Simulation summary

At the r2SCAN meta-GGA level, an In atom (bonded to 6 O; 3.73 Å from the defect) at an O vacancy (charge +2; the missing O was bonded to 2 In, 1 Ga and 1 Zn; nearest metals Zn at 2.3 Å, Ga at 2.3 Å, In at 2.4 Å, In at 2.4 Å and Zn at 3.7 Å) in amorphous InGaZnO4 quenched at 3 K/ps (remark: not checked against measurements; a learned potential made the glass; without the cell's charged background, about 0.2 eV higher per unit of positive charge; with the core hole its sign may differ) shows an initial-state ΔBE(In 1s) vs. the In mean in the defect-free film of -0.28 eV and an In 1s binding energy shift in the initial-state approximation, relative to the same atom without the defect of 0.00 eV.
According to r2SCAN meta-GGA, an In atom (bonded to 6 O; 3.31 Å from the defect) at an O vacancy holding two H (charge +2; as one H on metal and a hydroxyl; the missing O was bonded to 2 In and 2 Ga; nearest metals Ga at 1.8 Å, In at 2.4 Å, Ga at 2.4 Å, In at 2.4 Å and Ga at 3.4 Å) in non-crystalline In-Ga oxide of metal composition In:Ga = 3:1 (remark: not checked against measurements; a learned potential made the glass; without the cell's charged background, about 0.2 eV higher per unit of positive charge; with the core hole its sign may differ) has an initial-state ΔBE(In 1s) vs. the In mean in the defect-free film of -0.53 eV and an In 1s binding energy shift in the initial-state approximation, relative to the same atom without the defect of 0.06 eV.
At the r2SCAN meta-GGA level, an In atom (neighbours O at 2.11, 2.12, 2.17, 2.19, 2.21 and 2.25 Å; nearest metal In at 3.05 Å; 3.69 Å from the defect) at an O vacancy (charge +2; the missing O was bonded to 2 In and 2 Ga; nearest metals In at 1.8 Å, Ga at 2.1 Å, In at 2.2 Å, Ga at 2.6 Å and Ga at 3.4 Å) in non-crystalline In-Ga oxide of metal composition In:Ga = 2:1 (remark: not checked against measurements; a learned potential made the glass; includes a lasting rearrangement of the glass; without the cell's charged background, about 0.2 eV higher per unit of positive charge; with the core hole its sign may differ) shows an initial-state ΔBE(In 1s) vs. the In mean in the defect-free film of -0.70 eV and an In 1s binding energy shift in the initial-state approximation, relative to the same atom without the defect of -0.53 eV.
According to r2SCAN meta-GGA, an In atom (bonded to 6 O; 3.87 Å from the defect) at an O vacancy with one H 2.1 Å away (charge -1; as H on metal; the missing O was bonded to 2 In and 1 Ga; the metals nearest to the vacant site are Ga at 1.5 Å, In at 1.7 Å, In at 2.3 Å, Ga at 3.8 Å and In at 3.9 Å) in amorphous In-Ga-Zn-O (In:Ga:Zn = 2:1:1) (remark: not checked against measurements; a learned potential made the glass; metals trap two of the electrons, and in HSE06 such forms are almost never as stable as charge +1; without the cell's charged background, about 0.2 eV higher per unit of positive charge; with the core hole its sign may differ) has an initial-state ΔBE(In 1s) vs. the In mean in the defect-free film of 0.09 eV and an In 1s binding energy shift in the initial-state approximation, relative to the same atom without the defect of -0.10 eV.
At the r2SCAN meta-GGA level, an In atom (bonded to 4 O; to 5 O without the defect; 2.47 Å from the defect) at an O vacancy (charge 0; the missing O was bonded to 4 In; nearest metals In at 2.0 Å, In at 2.1 Å, In at 2.5 Å, In at 2.7 Å and Ga at 3.4 Å) in amorphous In-Ga-Zn oxide (In:Ga:Zn = 4:1:1) (remark: not checked against measurements; a learned potential made the glass; with the core hole its sign may differ) shows an initial-state ΔBE(In 1s) vs. the In mean in the defect-free film of 0.69 eV and an In 1s binding energy shift in the initial-state approximation, relative to the same atom without the defect of 0.48 eV.
At the r2SCAN meta-GGA level, an In atom (with a share of the trapped electrons; neighbours O at 2.03, 2.13, 2.13, 2.30 and 2.40 Å; nearest metal In at 2.90 Å; 2.17 Å from the defect) at an O vacancy (charge 0; the missing O was bonded to 4 In; nearest metals In at 2.0 Å, In at 2.1 Å, In at 2.2 Å, In at 2.6 Å and Ga at 3.5 Å) in amorphous In-Ga-Zn-O (In:Ga:Zn = 3:1:2) (remark: not checked against measurements; a learned potential made the glass; includes a lasting rearrangement of the glass; with the core hole its sign may differ) shows an initial-state ΔBE(In 1s) vs. the In mean in the defect-free film of 0.07 eV and an In 1s binding energy shift in the initial-state approximation, relative to the same atom without the defect of 0.09 eV.
At the r2SCAN meta-GGA level, an In atom (neighbours O at 2.10, 2.12, 2.16, 2.17, 2.18 and 2.37 Å; nearest metal Zn at 3.14 Å) in amorphous In-Zn oxide (In:Zn = 5:1) (defect-free, quenched sample 6) (remark: not checked against measurements; a learned potential made the glass) shows an initial-state ΔBE(In 1s) vs. the In mean in the defect-free film of -0.37 eV.
At the r2SCAN meta-GGA level, an In atom (bonded to 6 O; 3.99 Å from the defect) at an O vacancy (charge 0; the missing O was bonded to 1 Ga and 3 Zn; nearest metals Ga at 1.6 Å, Zn at 1.7 Å, Zn at 1.9 Å, Zn at 2.4 Å and Zn at 3.4 Å) in amorphous In-Ga-Zn oxide (In:Ga:Zn = 2:1:3) (remark: not checked against measurements; a learned potential made the glass; with the core hole its sign may differ) shows an initial-state ΔBE(In 1s) vs. the In mean in the defect-free film of 0.19 eV and an In 1s binding energy shift in the initial-state approximation, relative to the same atom without the defect of -0.01 eV.
At the r2SCAN meta-GGA level, an In atom (neighbours O at 2.07, 2.09, 2.19, 2.20 and 2.21 Å; nearest metal Ga at 3.22 Å; 1.98 Å from the defect) at an O vacancy (charge +2; the missing O was bonded to 1 In and 2 Ga; nearest metals Ga at 2.0 Å, In at 2.0 Å, Ga at 3.0 Å, Ga at 3.1 Å and Ga at 3.5 Å) in amorphous In-Ga-Zn-O (In:Ga:Zn = 2:3:1) (remark: not checked against measurements; a learned potential made the glass; without the cell's charged background, about 0.2 eV higher per unit of positive charge; with the core hole its sign may differ) shows an initial-state ΔBE(In 1s) vs. the In mean in the defect-free film of 0.45 eV and an In 1s binding energy shift in the initial-state approximation, relative to the same atom without the defect of 0.53 eV.
According to r2SCAN meta-GGA, an In atom (bonded to 6 O; 2.67 Å from the defect) at interstitial H (charge -1; as a hydroxyl; nearest metals Ga at 2.5 Å, In at 2.7 Å, Ga at 2.7 Å, In at 2.9 Å and Ga at 3.1 Å) in amorphous In-Ga-Zn-O (In:Ga:Zn = 3:1:1) (remark: not checked against measurements; a learned potential made the glass; it may ionize in a larger cell; metals trap two of the electrons, and in HSE06 such forms are almost never as stable as charge +1; includes a lasting rearrangement of the glass; without the cell's charged background, about 0.2 eV higher per unit of positive charge; with the core hole its sign may differ) has an initial-state ΔBE(In 1s) vs. the In mean in the defect-free film of -0.14 eV and an In 1s binding energy shift in the initial-state approximation, relative to the same atom without the defect of 0.09 eV.
According to r2SCAN meta-GGA, an In atom (bonded to 5 O; 3.59 Å from the defect) at an O vacancy with one H 2.7 Å away (charge -1; as H on metal; the missing O was bonded to 1 In and 3 Zn; the metals nearest to the vacant site are Zn at 1.6 Å, Zn at 1.8 Å, In at 2.0 Å, Zn at 2.2 Å and Zn at 3.1 Å) in amorphous In-Ga-Zn-O (In:Ga:Zn = 5:1:6) (remark: not checked against measurements; a learned potential made the glass; it may ionize in a larger cell; metals trap two of the electrons, and in HSE06 such forms are almost never as stable as charge +1; without the cell's charged background, about 0.2 eV higher per unit of positive charge; with the core hole its sign may differ) has an initial-state ΔBE(In 1s) vs. the In mean in the defect-free film of 0.39 eV and an In 1s binding energy shift in the initial-state approximation, relative to the same atom without the defect of 0.10 eV.
At the r2SCAN meta-GGA level, an In atom (bonded to 6 O; 2.80 Å from the defect) at interstitial H (charge +1; as a hydroxyl; nearest metals Zn at 2.4 Å, In at 2.6 Å, In at 2.8 Å, In at 2.8 Å and In at 3.4 Å) in amorphous In-Zn oxide (In:Zn = 2:1) (remark: not checked against measurements; a learned potential made the glass; includes a lasting rearrangement of the glass; without the cell's charged background, about 0.2 eV higher per unit of positive charge; with the core hole its sign may differ) shows an initial-state ΔBE(In 1s) vs. the In mean in the defect-free film of -0.09 eV and an In 1s binding energy shift in the initial-state approximation, relative to the same atom without the defect of -0.30 eV.
According to r2SCAN meta-GGA, an In atom (neighbours O at 2.03, 2.11, 2.13, 2.18 and 2.19 Å; nearest metal Ga at 3.18 Å; 2.44 Å from the defect) at an O vacancy (charge +2; the missing O was bonded to 2 In and 2 Ga; nearest metals Ga at 2.3 Å, In at 2.4 Å, Ga at 2.4 Å, In at 2.4 Å and Ga at 3.3 Å) in amorphous In-Ga oxide (In:Ga = 1:2) (remark: not checked against measurements; a learned potential made the glass; without the cell's charged background, about 0.2 eV higher per unit of positive charge; with the core hole its sign may differ) has an initial-state ΔBE(In 1s) vs. the In mean in the defect-free film of 0.12 eV and an In 1s binding energy shift in the initial-state approximation, relative to the same atom without the defect of 0.45 eV.
At the r2SCAN meta-GGA level, an In atom (bonded to 5 O; 4.00 Å from the defect) at an O vacancy (charge +2; the missing O was bonded to 1 In, 1 Ga and 2 Zn; nearest metals Ga at 2.1 Å, Zn at 2.4 Å, In at 2.6 Å, Zn at 2.8 Å and In at 3.1 Å) in amorphous In-Ga-Zn oxide (In:Ga:Zn = 2:1:2) (remark: not checked against measurements; a learned potential made the glass; includes a lasting rearrangement of the glass; without the cell's charged background, about 0.2 eV higher per unit of positive charge; with the core hole its sign may differ) shows an initial-state ΔBE(In 1s) vs. the In mean in the defect-free film of 0.06 eV and an In 1s binding energy shift in the initial-state approximation, relative to the same atom without the defect of 0.02 eV.
According to r2SCAN meta-GGA, an In atom (bonded to 5 O; 2.73 Å from the defect) at interstitial H (charge -1; as a hydroxyl; nearest metals In at 2.5 Å, In at 2.6 Å, In at 2.6 Å, In at 2.7 Å and In at 3.0 Å) in In2O3 in the amorphous phase (remark: not checked against measurements; a learned potential made the glass; it may ionize in a larger cell; metals trap two of the electrons, and in HSE06 such forms are almost never as stable as charge +1; includes a lasting rearrangement of the glass; without the cell's charged background, about 0.2 eV higher per unit of positive charge; with the core hole its sign may differ) has an initial-state ΔBE(In 1s) vs. the In mean in the defect-free film of 0.58 eV and an In 1s binding energy shift in the initial-state approximation, relative to the same atom without the defect of 0.04 eV.
According to r2SCAN meta-GGA, an In atom (bonded to 5 O; to 6 O without the defect; 2.26 Å from the defect) at an O vacancy (charge 0; the missing O was bonded to 4 In; nearest metals In at 1.7 Å, In at 2.1 Å, In at 2.1 Å, In at 2.3 Å and Ga at 3.3 Å) in amorphous In-Ga-Zn oxide (In:Ga:Zn = 3:2:1) (remark: not checked against measurements; a learned potential made the glass; with the core hole its sign may differ) has an initial-state ΔBE(In 1s) vs. the In mean in the defect-free film of 0.51 eV and an In 1s binding energy shift in the initial-state approximation, relative to the same atom without the defect of 0.41 eV.
At the r2SCAN meta-GGA level, an In atom (bonded to 6 O; 3.21 Å from the defect) at an O vacancy with one H 2.4 Å away (charge -1; as H on metal; the missing O was bonded to 1 In and 3 Zn; the metals nearest to the vacant site are In at 1.7 Å, Zn at 1.8 Å, Zn at 2.0 Å, Zn at 2.3 Å and In at 3.3 Å) in amorphous In-Zn oxide (In:Zn = 1:3) (remark: not checked against measurements; a learned potential made the glass; it may ionize in a larger cell; metals trap two of the electrons, and in HSE06 such forms are almost never as stable as charge +1; without the cell's charged background, about 0.2 eV higher per unit of positive charge; with the core hole its sign may differ) shows an initial-state ΔBE(In 1s) vs. the In mean in the defect-free film of -0.74 eV and an In 1s binding energy shift in the initial-state approximation, relative to the same atom without the defect of -0.04 eV.
At the r2SCAN meta-GGA level, an In atom (bonded to 5 O; 3.66 Å from the defect) at interstitial H (charge +1; as a hydroxyl; nearest metals In at 2.5 Å, Ga at 2.5 Å, Ga at 2.7 Å, Ga at 3.1 Å and Ga at 3.1 Å) in non-crystalline In-Ga oxide of metal composition In:Ga = 1:1 (remark: not checked against measurements; a learned potential made the glass; includes a lasting rearrangement of the glass; without the cell's charged background, about 0.2 eV higher per unit of positive charge; with the core hole its sign may differ) shows an initial-state ΔBE(In 1s) vs. the In mean in the defect-free film of 0.53 eV and an In 1s binding energy shift in the initial-state approximation, relative to the same atom without the defect of 0.13 eV.
At the r2SCAN meta-GGA level, an In atom (with a share of the trapped electrons; neighbours O at 2.14, 2.14, 2.22 and 2.52 Å; nearest metal Zn at 2.61 Å; 2.33 Å from the defect) at an O vacancy holding one H (charge -1; as H on metal; the missing O was bonded to 3 In; nearest metals In at 2.1 Å, In at 2.2 Å, In at 2.3 Å, Zn at 3.1 Å and Zn at 3.2 Å) in non-crystalline In-Zn oxide of metal composition In:Zn = 1:1 (remark: not checked against measurements; a learned potential made the glass; it may ionize in a larger cell; metals trap two of the electrons, and in HSE06 such forms are almost never as stable as charge +1; without the cell's charged background, about 0.2 eV higher per unit of positive charge; with the core hole its sign may differ) shows an initial-state ΔBE(In 1s) vs. the In mean in the defect-free film of 0.13 eV and an In 1s binding energy shift in the initial-state approximation, relative to the same atom without the defect of -0.22 eV.
At the r2SCAN meta-GGA level, an In atom (bonded to 4 O; to 6 O without the defect; 3.22 Å from the defect) at interstitial H (charge -1; as H on metal; nearest metals Zn at 1.6 Å, Ga at 1.8 Å, Ga at 2.6 Å, Ga at 3.2 Å and In at 3.2 Å) in amorphous In-Ga-Zn-O (In:Ga:Zn = 1:2:1) (remark: not checked against measurements; a learned potential made the glass; usually not the lowest form at this charge; includes a lasting rearrangement of the glass; without the cell's charged background, about 0.2 eV higher per unit of positive charge; with the core hole its sign may differ) shows an initial-state ΔBE(In 1s) vs. the In mean in the defect-free film of 0.11 eV and an In 1s binding energy shift in the initial-state approximation, relative to the same atom without the defect of 0.02 eV.
According to r2SCAN meta-GGA, an In atom (bonded to 5 O; 3.70 Å from the defect) at interstitial H (charge +1; as a hydroxyl; nearest metals Ga at 2.5 Å, Ga at 2.5 Å, Ga at 3.3 Å, Zn at 3.4 Å and Ga at 3.5 Å) in amorphous In-Ga-Zn-O (In:Ga:Zn = 1:3:2) (remark: not checked against measurements; a learned potential made the glass; without the cell's charged background, about 0.2 eV higher per unit of positive charge; with the core hole its sign may differ) has an initial-state ΔBE(In 1s) vs. the In mean in the defect-free film of 0.26 eV and an In 1s binding energy shift in the initial-state approximation, relative to the same atom without the defect of 0.03 eV.
At the r2SCAN meta-GGA level, an In atom (bonded to 5 O; 3.53 Å from the defect) at an O vacancy holding two H (charge +2; as one H on metal and a hydroxyl; the missing O was bonded to 3 Ga; nearest metals Ga at 1.8 Å, Ga at 2.1 Å, Ga at 2.1 Å, Ga at 3.1 Å and Ga at 3.6 Å) in non-crystalline In-Ga oxide of metal composition In:Ga = 1:5 (remark: not checked against measurements; a learned potential made the glass; without the cell's charged background, about 0.2 eV higher per unit of positive charge; with the core hole its sign may differ) shows an initial-state ΔBE(In 1s) vs. the In mean in the defect-free film of 0.26 eV and an In 1s binding energy shift in the initial-state approximation, relative to the same atom without the defect of 0.17 eV.